DFT results

At the PBEsol on HSE06 geometries level, a $\mathrm{Cd_{Hf}}$ center in m-hafnium oxide (charge -1, spin 1/2, about C1 symmetry, nucleus: Hf with 7 O at 2.08 to 2.16 Å, 2.08 Å from the atom with the most spin) (remark: this charge is never the stable one) shows a Voronoi spin population of the atom of -0.012 electrons.
At the PBEsol on HSE06 geometries level, a defect pair of Si-site vanadium and Si-site Be in 4H-silicon carbide (4H polytype, charge -2, spin 1/2, on the hexagonal site of Si and the quasi-cubic site of Si, about Cs symmetry, nucleus: Si with 4 C at 1.85 to 1.89 Å, 2.96 Å from the atom with the most spin, mean of 2 alike) shows a Voronoi spin population of the atom of 0.009 electrons.